{"compound": "ZnSe₂O₅", "space_group": "No. 60", "method": "r²SCAN", "compressive thermal stress along a per unit temperature rise in a fixed cell at room temperature [MPa/K]": 1.9, "thermal pressure coefficient along the b axis at room temperature [MPa/K]": 2.1, "c-axis thermal pressure coefficient at room temperature [MPa/K]": 2.2}
{"compound": "LiBH₄", "space_group": "No. 62", "system": "negative charge carriers (e⁻)", "method": "r2SCAN + SOC", "absolute Seebeck coefficient S(T = 900 K) at doping level N = 1e+18 cm⁻³ [uV/K]": -831, "absolute Seebeck coefficient S(T = 900 K) at doping level N = 1e+19 cm⁻³ [uV/K]": -632, "absolute Seebeck coefficient S(T = 900 K) at doping level N = 1e+20 cm⁻³ [uV/K]": -434, "absolute Seebeck coefficient S(T = 900 K) at doping level N = 1e+21 cm⁻³ [uV/K]": -240}
{"compound": "CaZn", "space_group": "No. 63", "method": "r²SCAN", "resistivity ρa at room temperature [μΩ-cm]": 19, "300 K resistivity in the b direction [μΩ-cm]": 35, "electrical resistivity along the c axis at room temperature [μΩ-cm]": 11}
{"compound": "TeSe", "space_group": "P1", "method": "r2SCAN and r2SCAN+rVV10", "maximum Pockels coefficient r_max [pm/V]": 17.7, "maximum electro-optic figure of merit n³r [pm/V]": 1099, "maximum electro-optic figure of merit n³r/ε (ε along the field) [pm/V]": 47.4}
{"compound": "monazite-type PrPO₄", "method": "r²SCAN", "hole–LO-phonon Fröhlich coupling αh": 6.45, "average LO phonon energy [meV]": 58}
{"compound": "SnTeO₄", "space_group": "No. 30", "method": "r²SCAN", "average electronic dielectric constant": 5.22}
{"compound": "DyAs", "space_group": "No. 225", "method": "r²SCAN", "mean phonon frequency ⟨ω⟩ for Dy atoms [cm-1]": 107, "mean phonon frequency ⟨ω⟩ for As atoms [cm-1]": 164}
{"compound": "Gd3SbO3", "space_group": "C2/m", "method": "r²SCAN", "rms vibrational amplitude of gadolinium along a single axis at T = 0 K [Å]": 0.033, "rms vibrational amplitude of antimony along a single axis at T = 0 K [Å]": 0.037, "rms vibrational amplitude of oxygen along a single axis at T = 0 K [Å]": 0.058}
{"compound": "Ta2Ru3Sn2", "space_group": "R3m", "system": "holes", "method": "HSE06 + SOC", "absolute Seebeck coefficient S(T = 300 K) at doping level N = 1e+18 cm⁻³ [uV/K]": 467, "absolute Seebeck coefficient S(T = 300 K) at doping level N = 1e+19 cm⁻³ [uV/K]": 280, "absolute Seebeck coefficient S(T = 300 K) at doping level N = 1e+20 cm⁻³ [uV/K]": 157, "absolute Seebeck coefficient S(T = 300 K) at doping level N = 1e+21 cm⁻³ [uV/K]": 47}
{"compound": "SrP₃", "space_group": "No. 12", "system": "negative charge carriers (e⁻)", "method": "HSE06 + SOC", "highest power factor normalised by the relaxation time at room temperature [×10¹⁰ W/(m K² s)]": 7.8, "highest power factor normalised by the relaxation time at 600 K [×10¹⁰ W/(m K² s)]": 22, "highest power factor normalised by the relaxation time at 900 K [×10¹⁰ W/(m K² s)]": 37}
{"compound": "Mg₂CdZnO₄", "space_group": "No. 121", "system": "at 600 K", "method": "r²SCAN", "median MFP of heat-carrying phonons [nm]": 25, "median vg of heat-carrying phonons [km s⁻¹]": 3.5, "median lifetime of heat-carrying phonons [ps]": 8.6}
{"compound": "HfPN₃", "space_group": "No. 15", "method": "r²SCAN", "average LO phonon energy [meV]": 77}
{"compound": "MnFeNi₆", "space_group": "No. 123", "method": "GGA-PBEsol", "electron-phonon mass enhancement parameter λ of minority-spin carriers": 0.22, "spin-resolved λtr for the minority channel": 0.24}
{"compound": "BaTa₆O₁₆", "space_group": "No. 38", "method": "r²SCAN", "average electronic dielectric constant": 5.04}
{"compound": "Fe₄Al₃Si", "space_group": "No. 123", "method": "r²SCAN", "rms vibrational amplitude of iron along a single axis at T = 298 K [Å]": 0.068, "rms vibrational amplitude of aluminum along a single axis at T = 298 K [Å]": 0.069, "rms vibrational amplitude of silicon along a single axis at T = 298 K [Å]": 0.062}
{"compound": "CaHPO3·H2O", "space_group": "P21/c", "method": "r2SCAN+rVV10", "remark": "without LO-TO splitting", "top zone-centre optical mode [cm-1]": 3448}
{"compound": "orthorhombic La₂Ti₂O₇", "space_group": "No. 36", "method": "r²SCAN", "Psp [μC/cm2]": 39.7, "upper bound on the polarization switching barrier [meV per atom]": 16.4, "potential-well depth of the polar phase (upper limit) [meV per atom]": 16.4, "upper bound on the theoretical polarization switching field [MV/cm]": 8.0, "nonpolar reference energy per atom above the polar state [meV per atom]": 16.4, "experiment": "La2Ti2O7 (P21): spontaneous polarisation 5 μC/cm² (single crystal, 298 K, loop not fully saturated, D-E hysteresis loop)"}
{"compound": "PbSeO₃", "space_group": "No. 11", "method": "r²SCAN", "remark": "without LO-TO splitting", "top zone-centre optical mode [cm-1]": 793}
{"compound": "C7H8MnO7", "space_group": "P3221", "method": "HSE", "electronic dielectric constant": 2.54, "real part of the refractive index": 1.59, "birefringence": 0.036, "sub-bandgap reflectance": 0.052, "electronic part of the polarisability (αel) [Å³ per formula unit]": 20.4}
{"compound": "BaSrTi₂O₆", "space_group": "No. 107", "system": "negative charge carriers (e⁻)", "method": "r2SCAN + SOC", "absolute Seebeck coefficient S(T = 600 K) at doping level N = 1e+18 cm⁻³ [uV/K]": -622, "absolute Seebeck coefficient S(T = 600 K) at doping level N = 1e+19 cm⁻³ [uV/K]": -424, "absolute Seebeck coefficient S(T = 600 K) at doping level N = 1e+20 cm⁻³ [uV/K]": -233, "absolute Seebeck coefficient S(T = 600 K) at doping level N = 1e+21 cm⁻³ [uV/K]": -86}
{"compound": "InSnVF₆", "space_group": "No. 1", "method": "r2SCAN+U+rVV10 and HSE06", "vibrational frequency with the highest IR intensity [cm-1]": 491, "integrated intensity of the strongest infrared absorption band [km/mol]": 499, "sum of infrared (IR) band intensities [km/mol]": 3317, "ωLO,max [cm-1]": 605}
{"compound": "ZnBeS₂", "space_group": "No. 33", "system": "holes", "method": "HSE06 + SOC", "absolute Seebeck coefficient S(T = 300 K) at doping level N = 1e+18 cm⁻³ [uV/K]": 526, "absolute Seebeck coefficient S(T = 300 K) at doping level N = 1e+19 cm⁻³ [uV/K]": 334, "absolute Seebeck coefficient S(T = 300 K) at doping level N = 1e+20 cm⁻³ [uV/K]": 173, "absolute Seebeck coefficient S(T = 300 K) at doping level N = 1e+21 cm⁻³ [uV/K]": 56}
{"compound": "CaCuScSeS2", "space_group": "Cmcm", "system": "electrons", "method": "r2SCAN + SOC", "remark": "The undoped crystal's own electrons and holes change the coefficient by 10 μV/K or more up to 10¹⁸ per cm³ at 900 K, and the second set's often at heavier doping and lower temperature too. Those values hang on the gap, and on giving electrons and holes the same relaxation time. r2SCAN usually makes a gap too narrow. HSE06 gives these bands a gap of 1.64 eV", "absolute Seebeck coefficient S(T = 900 K) at doping level N = 1e+18 cm⁻³ [uV/K]": -508, "absolute Seebeck coefficient S(T = 900 K) at doping level N = 1e+19 cm⁻³ [uV/K]": -476, "absolute Seebeck coefficient S(T = 900 K) at doping level N = 1e+20 cm⁻³ [uV/K]": -284, "absolute Seebeck coefficient S(T = 900 K) at doping level N = 1e+21 cm⁻³ [uV/K]": -114}
{"compound": "TiFeIrAl", "space_group": "F-43m", "method": "r²SCAN", "vibrational frequency with the highest IR intensity [cm-1]": 279, "integrated intensity of the strongest infrared absorption band [km/mol]": 3368, "sum of infrared (IR) band intensities [km/mol]": 4043, "ωLO,max [cm-1]": 368}